DFT results

[transition-state theory on optB88-vdW//r2SCAN+rVV10] pristine Cu(111), reaction TiI4 → TiI3* + I* at a full inhibitor layer of aniline (bound by aniline → C6H6N* + ½ H2; 5.4 per nm²), 1.48 nm² cell, gas at 10 Pa (remark: not checked against measurements; from a constrained structure, not a true saddle; its electronic state is in doubt; the final products' energy is unknown; with estimated vibrations): log₁₀ of the net reaction rate per surface site (s⁻¹) at 250 °C, side reactions ignored = -36.3, log₁₀ of the net reaction rate per surface site (s⁻¹) at 400 °C, side reactions ignored = -28.4, log₁₀ of the net reaction rate per surface site (s⁻¹) at 550 °C, side reactions ignored = -23.3
[transition-state theory on rev-vdW-DF2//r2SCAN+rVV10] amorphous HfO2 with 6.7×10¹⁴ OH/cm², reaction OH* + Hhfac → hfac* + H2O (Hhfac = hexafluoroacetylacetone (enol)), 1.19 nm² cell, gas at 10 Pa (remark: this method missed its lab check on sticking probabilities; one patch of a glass that a learned potential made; other bonds change too): log₁₀ of the net reaction rate per surface site (s⁻¹) at 250 °C, side reactions ignored = 3.0, log₁₀ of the net reaction rate per surface site (s⁻¹) at 350 °C, side reactions ignored = 2.8, log₁₀ of the net reaction rate per surface site (s⁻¹) at 450 °C, side reactions ignored = 2.8
[transition-state theory on ωB97M-V//r2SCAN+rVV10] amorphous SiO2 with 4.1×10¹⁴ OH/cm², reaction C6H6O3P* + H* → PhPO3H2 at a full inhibitor layer of phenylphosphonic acid (bound by PhPO3H2 + OH* → PC6H6O3* + H2O; 3.4 per nm²), 1.45 nm² cell (remark: r2SCAN+rVV10 missed its lab check on layers' densities and losses; one patch of a glass that a learned potential made; the loss may only thin the layer; the saddle may be that of another motion; the slab has a lower form): log₁₀ of the net reaction rate per surface site (s⁻¹) at 150 °C, side reactions ignored = -22.5, log₁₀ of the net reaction rate per surface site (s⁻¹) at 250 °C, side reactions ignored = -14.2, log₁₀ of the net reaction rate per surface site (s⁻¹) at 350 °C, side reactions ignored = -8.6, log₁₀ of the net reaction rate per surface site (s⁻¹) at 450 °C, side reactions ignored = -4.5
[transition-state theory on rev-vdW-DF2//r2SCAN+rVV10] GaN(0001) with 3/4 ML OH and 1/4 ML H2O on the top-layer Ga atoms, reaction Ru(tmm)(CO)3 → Ru(tmm)(CO)2* + CO (Ru(tmm)(CO)3 = tricarbonyl(trimethylenemethane)ruthenium), 1.05 nm² cell, gas at 10 Pa (remark: this method missed its lab check on sticking probabilities; the polar slab has an unscreened field; the slab has a lower form): log₁₀ of the net reaction rate per surface site (s⁻¹) at 150 °C, side reactions ignored = -16.2, log₁₀ of the net reaction rate per surface site (s⁻¹) at 250 °C, side reactions ignored = -13.1, log₁₀ of the net reaction rate per surface site (s⁻¹) at 350 °C, side reactions ignored = -11.0, log₁₀ of the net reaction rate per surface site (s⁻¹) at 450 °C, side reactions ignored = -9.4
[transition-state theory on rev-vdW-DF2//r2SCAN+rVV10] TiN(111), with a full layer of O in the places of the next N, and H on one O in three, carrying the product of Ru(chd)(CO)3 → Ru(chd)(CO)2* + CO, reaction Ru(chd)(CO)2* + H2 → Ru(chd)(CO)(H2)* + CO, 0.93 nm² cell, gas at 10 Pa (remark: not checked against measurements; the ligand could probably leave far faster unaided; the saddle may be that of another motion; with estimated vibrations): log₁₀ of the net reaction rate per surface site (s⁻¹) at 150 °C, side reactions ignored = -17.6, log₁₀ of the net reaction rate per surface site (s⁻¹) at 250 °C, side reactions ignored = -13.8, log₁₀ of the net reaction rate per surface site (s⁻¹) at 350 °C, side reactions ignored = -11.1, log₁₀ of the net reaction rate per surface site (s⁻¹) at 450 °C, side reactions ignored = -9.2
[transition-state theory on rev-vdW-DF2//r2SCAN+rVV10] amorphous Al2O3 with 7.2 OH per nm², reaction [C8H18O3P]* + Mo(CO)6 → [C8H18O3P]Mo(CO)5* + CO at a full inhibitor layer of octylphosphonic acid (bound by OctPO3H2 → OctPO3H2*; 4.5 per nm²), less one molecule per cell,, 1.11 nm² cell, gas at 10 Pa (remark: not checked against measurements; one patch of a glass that a learned potential made; the reference layer relaxed to a lower form; the slab has a lower form; with estimated vibrations): log₁₀ of the net reaction rate per surface site (s⁻¹) at 150 °C, side reactions ignored = -18.4, log₁₀ of the net reaction rate per surface site (s⁻¹) at 250 °C, side reactions ignored = -14.9, log₁₀ of the net reaction rate per surface site (s⁻¹) at 350 °C, side reactions ignored = -12.6
[transition-state theory on optB88-vdW//r2SCAN+rVV10] tungsten (110) surface with an ordered (2×1) oxygen adlayer in three-fold hollows at half-monolayer coverage, reaction [C2H6N]* + Ru(EtCp)2 → EtCp* + [C2H6N]Ru(EtCp) (Ru(EtCp)2 = bis(ethylcyclopentadienyl)ruthenium) at a full inhibitor layer of (dimethylamino)trimethylsilane (bound by SiMe3(NMe2) → SiC3H9* + C2H6N*; 1.2 per nm²), 1.70 nm² cell, gas at 10 Pa (remark: not checked against measurements; an inhibitor lifts off the surface, over an unknown barrier; from a constrained structure, not a true saddle; the final products' energy is unknown; with estimated vibrations): log₁₀ of the net reaction rate per surface site (s⁻¹) at 150 °C, side reactions ignored = -30.5, log₁₀ of the net reaction rate per surface site (s⁻¹) at 250 °C, side reactions ignored = -24.6, log₁₀ of the net reaction rate per surface site (s⁻¹) at 350 °C, side reactions ignored = -20.7
[transition-state theory on HSE06-D3(BJ)//r2SCAN+rVV10] amorphous MoO3 with 4.1 OH per nm² (a model of molybdenum's native oxide), carrying the product of O-H* + MoO2(acac)2 → O-MoO2(acac)* + Hacac, reaction MoO2(acac)* + H2 → MoHO(OH)(acac)*, 1.46 nm² cell, gas at 10 Pa (remark: not checked against measurements; a structure isn't fully relaxed; one patch of a glass that a learned potential made; the precursor's own reaction is doubtful; the product can fall back, so it assumes a further step that takes 1 s; with estimated vibrations): log₁₀ of the net reaction rate per surface site (s⁻¹) at 150 °C, side reactions ignored = -16.7, log₁₀ of the net reaction rate per surface site (s⁻¹) at 250 °C, side reactions ignored = -15.4, log₁₀ of the net reaction rate per surface site (s⁻¹) at 350 °C, side reactions ignored = -14.6, log₁₀ of the net reaction rate per surface site (s⁻¹) at 450 °C, side reactions ignored = -14.0
[transition-state theory on HSE06-D3(BJ)//r2SCAN+rVV10] amorphous Si2N2O with 1.7 NH2, 3.4 OH and 3.4 NH per nm², reaction N-H* + Ru(PhEt)(Et-chd) → N-Ru(Et-chd)(PhEt·H)* (Ru(PhEt)(Et-chd) = (1-ethyl-1,4-cyclohexadiene)(ethylbenzene)ruthenium), 1.18 nm² cell, gas at 10 Pa (remark: r2SCAN+rVV10 missed its lab check on sticking probabilities; a lower path may exist; crowded by its periodic images; its edge-sharing tetrahedra may be unusually reactive; one patch of a glass that a learned potential made; the product can fall back, so it assumes a further step that takes 1 s; the slab has a lower form; with estimated vibrations): log₁₀ of the net reaction rate per surface site (s⁻¹) at 150 °C, side reactions ignored = -20.9, log₁₀ of the net reaction rate per surface site (s⁻¹) at 250 °C, side reactions ignored = -20.0, log₁₀ of the net reaction rate per surface site (s⁻¹) at 350 °C, side reactions ignored = -19.4, log₁₀ of the net reaction rate per surface site (s⁻¹) at 450 °C, side reactions ignored = -18.9
[transition-state theory on r2SCAN+rVV10] amorphous WO3 with 4.1 OH/nm² (model of the native oxide on W), reaction Mo(PhEt)2 → C16H19Mo* + H* (by C-H scission; Mo(PhEt)2 = bis(ethylbenzene)molybdenum), 1.46 nm² cell, gas at 10 Pa (remark: this method missed its lab check on sticking probabilities; a by-product's leaving isn't counted; a lower path may exist; a structure isn't fully relaxed; an electron probably moves on adsorption; an upper limit; one patch of a glass that a learned potential made; the adsorbed molecule is an ion; with estimated vibrations): log₁₀ of the net reaction rate per surface site (s⁻¹) at 150 °C, side reactions ignored = -33.2, log₁₀ of the net reaction rate per surface site (s⁻¹) at 250 °C, side reactions ignored = -24.8, log₁₀ of the net reaction rate per surface site (s⁻¹) at 350 °C, side reactions ignored = -20.3, log₁₀ of the net reaction rate per surface site (s⁻¹) at 450 °C, side reactions ignored = -17.9
[transition-state theory on optB88-vdW//r2SCAN+rVV10] β-Si3N4(0001) with 6.0 OH and 6.0 NH per nm², carrying the product of O-H* + Ru(dmpd)2 → O-Ru(dmpd)* + Hdmpd, reaction Ru(dmpd)* + H2 → RuH* + Hdmpd, 1.50 nm² cell, gas at 10 Pa (remark: not checked against measurements; a spin crossing wasn't calculated; the precursor's own reaction is doubtful; the product can fall back, so it assumes a further step that takes 1 s; the saddle may be that of another motion; the slab has a lower form): log₁₀ of the net reaction rate per surface site (s⁻¹) at 150 °C, side reactions ignored = -11.2, log₁₀ of the net reaction rate per surface site (s⁻¹) at 250 °C, side reactions ignored = -11.1, log₁₀ of the net reaction rate per surface site (s⁻¹) at 350 °C, side reactions ignored = -11.1, log₁₀ of the net reaction rate per surface site (s⁻¹) at 450 °C, side reactions ignored = -10.5
[transition-state theory on optB88-vdW//r2SCAN+rVV10] bare CoSi2(111), ending in a Si-Co-Si trilayer, reaction Ru(tmm)(CO)3 → Ru(tmm)(CO)2* + CO* (Ru(tmm)(CO)3 = tricarbonyl(trimethylenemethane)ruthenium) at a full inhibitor layer of aniline (bound by aniline → C6H6N* + H*; 3.6 per nm²), 1.10 nm² cell, gas at 10 Pa (remark: not checked against measurements; a structure isn't fully relaxed; an upper limit; from a constrained structure, not a true saddle; the final products' energy is unknown; the true top may be higher; with estimated vibrations): log₁₀ of the net reaction rate per surface site (s⁻¹) at 150 °C, side reactions ignored = -22.4, log₁₀ of the net reaction rate per surface site (s⁻¹) at 250 °C, side reactions ignored = -18.7, log₁₀ of the net reaction rate per surface site (s⁻¹) at 350 °C, side reactions ignored = -16.1